Calculated properties

With r²SCAN+rVV10+SOC, we obtain for Pt5Al(101) (P4/mmm, no. 123) (10.8 Å thick film) an electron work function of 5.32 eV.